First-principles data

TiN(111) capped by 1 ML O in the next-layer N positions, with one in three O bearing H, butanal adsorbed, 0.93 nm² surface unit cell by optB88-vdW//r2SCAN+rVV10 (remark: not checked against measurements) -> molecular adsorption energy (negative if bound) -0.85 eV